Simulation summary

GaSb, W dopant on a Ga site, charge +1, 2 unpaired electrons, no free-carrier scattering / r2SCAN + T-matrix and Boltzmann transport (remark: this method missed its lab check on dopants that give free carriers; the defect's scattering is probably a little low; leaves out scattering by the defect's spin or reorientation) / defect density required to reduce the lattice thermal conductivity by 10% at room temperature 8.1e+18 cm^-3 / defect density required to reduce the lattice thermal conductivity by 50% at room temperature 1.2e+20 cm^-3
α-Ga$_{2}$O$_{3}$ (space group R-3c), C dopant on an O site, charge -1, 1 unpaired electron, no free-carrier scattering, averaged over directions / r2SCAN + T-matrix and Boltzmann transport (remark: this method missed its lab check on dopants that give free carriers; the defect's scattering is probably a little low; leaves out scattering by the defect's spin or reorientation; the change in the bonds probably reaches beyond the atoms calculated) / defect density required to reduce the lattice thermal conductivity by 10% at room temperature 2e+20 cm^-3
3C-SiC, Cr interstitial, charge +1, 5 unpaired electrons, no free-carrier scattering / r2SCAN + T-matrix and Boltzmann transport (remark: this method missed its lab check on dopants that give free carriers; the defect's scattering is probably a little low; leaves out scattering by the defect's spin or reorientation; may not be converged in the phonon mesh) / defect density required to reduce the lattice thermal conductivity by 10% at room temperature 3.8e+18 cm^-3 / defect density required to reduce the lattice thermal conductivity by 50% at room temperature 6.7e+19 cm^-3
GaN, Ni interstitial, neutral, averaged over directions / PBEsol (partly with r2SCAN force constants) + T-matrix and Boltzmann transport (remark: the same calculation in r2SCAN missed its lab check; rough, as an atom is too loosely held to be harmonic) / defect density required to reduce the lattice thermal conductivity by 10% at room temperature 3.5e+18 cm^-3 / defect density required to reduce the lattice thermal conductivity by 50% at room temperature 4.2e+19 cm^-3
AlSb, Cl dopant on a Sb site, neutral, Cl relaxed off the site, like an interstitial beside a vacancy / r2SCAN + T-matrix and Boltzmann transport (remark: this method missed its lab check) / defect density required to reduce the lattice thermal conductivity by 10% at room temperature 1.8e+18 cm^-3 / defect density required to reduce the lattice thermal conductivity by 50% at room temperature 2.4e+19 cm^-3
InAs, La dopant on an In site, neutral / HSE06 (partly with r2SCAN force constants) + T-matrix and Boltzmann transport (remark: the same calculation in r2SCAN missed its lab check; from a small supercell, whose images affect the defect strongly) / defect density required to reduce the lattice thermal conductivity by 10% at room temperature 1.7e+18 cm^-3 / defect density required to reduce the lattice thermal conductivity by 50% at room temperature 5.1e+19 cm^-3
ZnO, Fe interstitial, charge +3, 5 unpaired electrons, no free-carrier scattering, averaged over directions / HSE06 (partly with r2SCAN force constants) + T-matrix and Boltzmann transport (remark: the same calculation in r2SCAN missed its lab check on dopants that give free carriers; the defect's scattering is probably a little low; leaves out scattering by the defect's spin or reorientation) / defect density required to reduce the lattice thermal conductivity by 10% at room temperature 3.3e+18 cm^-3 / defect density required to reduce the lattice thermal conductivity by 50% at room temperature 5.9e+19 cm^-3
zinc-blende GaAs (space group F-43m), Pt on Ga's site, charge +1, no free-carrier scattering / r2SCAN + T-matrix and Boltzmann transport (remark: this method missed its lab check on dopants that give free carriers; the defect's scattering is probably a little low; rough, as its electronic state depends on the k-points; rough, as its distortion may be an artifact of one k-point; sensitive to a small gap between the defect's levels) / defect density required to reduce the lattice thermal conductivity by 10% at room temperature 1.2e+18 cm^-3 / defect density required to reduce the lattice thermal conductivity by 50% at room temperature 3.1e+19 cm^-3
B3 AlP, Mg interstitial, charge +2, no free-carrier scattering / PBEsol (partly with r2SCAN force constants) + T-matrix and Boltzmann transport (remark: the same calculation in r2SCAN missed its lab check on dopants that give free carriers; the defect's scattering is probably a little low) / defect density required to reduce the lattice thermal conductivity by 10% at room temperature 1.5e+19 cm^-3 / defect density required to reduce the lattice thermal conductivity by 50% at room temperature 2.5e+20 cm^-3